Simulation summary

1. In5Ga3As8 (Pm): r2SCAN0+SOC theoretical maximum gap around the Fermi energy 1.267 eV, theoretical occupied-unoccupied gap 1.267 eV
2. BaSr2Au6 intermetallic (No. 191), (10-10)-oriented surface, t_film = 14.2 Å: PBEsol vacuum work function 3.60 eV
3. cesium barium thorium sulfide Cs2BaThS4 (No. 10), neutral S antisite on the Th site, relative to the pure elements, supercell of 32 atoms: PBEsol defect formation enthalpy ΔHf 8.32 eV
4. TaYN2O (No. 62), (100)-oriented surface, t_film = 8.5 Å: r2SCAN+D3(BJ)-ATM E_vac − E_VBM 5.38 eV
5. Mo2RuAl5 intermetallic (No. 123), substitutional Ag on the Ru site, 1 out of 4: PBEsol length of lattice vector a 3.803 Å, c-axis lattice parameter 8.193 Å, avg. dopant–NN distance (12 neighbors) 2.764 Å, relative change in mean atomic volume 0.949 %
6. Zn3CdSe3Te (No. 156), (11-20)-oriented surface, t_film = 8.2 Å: PBEsol E_vac − E_VBM 5.50 eV
7. Sc3In2AlN6 (P2/m), C substituting for N (next to 4 In and 2 Sc), 8.33% C: r2SCAN M_tot per cell 1 Bohr magnetons, largest single-site spin moment (m_max) 0.447 Bohr magnetons
8. GaAl4P3As2 (No. 8), neutral As vacancy defect (next to 3 Al and 1 Ga), 30-atom host supercell: r2SCAN50 theoretical occupied-unoccupied gap 2.404 eV, M_tot per cell 1 Bohr magnetons, largest single-site spin moment (m_max) 0.229 Bohr magnetons